Simulation summary

We ran BEEF-vdW on Fe3Pd3Mn2 in Pmmm (remark: not the ground state) and found that its DOS near EF (about ±0.2 eV) is 0.989 states/eV per atom, its near-EF spin polarization is -63.76 % and its largest local spin magnetic moment μ_spin is 3.555 Bohr magnetons.
When cubic BaYAg4 in F-43m, #216 (keeping the BaYPt4 lattice) is calculated with r2SCAN-L, the DOS near EF (about ±0.2 eV) is 0.784 states/eV per atom.
When trigonal InAl3N3Sb in P3m1, #156 is calculated with hybrid DFT (HSE06), the DOS near EF (about ±0.2 eV) is 0.117 states/eV per atom.
When Mg4Pt2Ag in R-3m (-0.8% biaxial strain in the (0001) plane) is calculated with DFT (r2SCAN), the DOS near EF (about ±0.2 eV) is 0.343 states/eV per atom, the strain-induced change in total energy is 1.246 meV atom⁻¹ and the average in-plane stress (tensile positive) is -1.325 GPa.
Experiment gives Pt (Fm-3m) a shear modulus of 63 GPa, a Young's modulus of 168 GPa (isotropic), a C11 of 346.7 GPa (fcc, 298 K) and a C12 of 250.7 GPa (cubic, single crystal). We ran rev-vdW-DF2 on Pt and found that its DOS near EF (about ±0.2 eV) is 1.838 states/eV per atom, its average electron speed at the Fermi level is 4.223 10⁵ m/s, its VRH shear modulus G is 62.14 GPa, its E_VRH is 172.8 GPa, its elastic stiffness constant C11 is 326.8 GPa and its elastic stiffness constant C12 is 230.9 GPa.
When tetragonal CaCuFeGe2 in I-4m2, #119 is calculated with DFT (PBEsol) (remark: not the ground state), the DOS near EF (about ±0.2 eV) is 0.699 states/eV per atom, the near-EF spin polarization is -30.47 %, the largest local spin magnetic moment μ_spin is 1.973 Bohr magnetons, the MAE per unit volume (positive for easy-axis anisotropy) is -1.341 MJ/m³ and the element-resolved orbital moment for the most magnetic element is 0.068 Bohr magnetons.
When WMoPd4 in P4/mmm is calculated with DFT (r2SCAN), the DOS near EF (about ±0.2 eV) is 0.719 states/eV per atom.
When cubic PuPt3 in Pm-3m, #221 is calculated with HSE12s (remark: doubtful), the DOS near EF (about ±0.2 eV) is 0.640 states/eV per atom, the near-EF spin polarization is 91.92 % and the largest local spin magnetic moment μ_spin is 4.194 Bohr magnetons.
We ran DFT (PBEsol) on cubic RhLi7 in Fm-3m, #225 ([001], [110] shear strain component = +3.38%) and found that its DOS near EF (about ±0.2 eV) is 0.399 states/eV per atom, its strain-induced change in total energy is 1.218 meV atom⁻¹ and its stress in shear is 0.705 GPa.
We ran TM on hexagonal Ti2TaCu6 in P6/mmm, #191 (pressure: 1.5 GPa) and found that its DOS near EF (about ±0.2 eV) is 0.485 states/eV per atom.
We ran DFT (r2SCAN) on monoclinic TaCu6Ni2 in C2/m, #12 and found that its DOS near EF (about ±0.2 eV) is 0.384 states/eV per atom.
When tetragonal Hf3Sb4 in I4/mmm, #139 is calculated with DFT (PBEsol), the DOS near EF (about ±0.2 eV) is 0.523 states/eV per atom.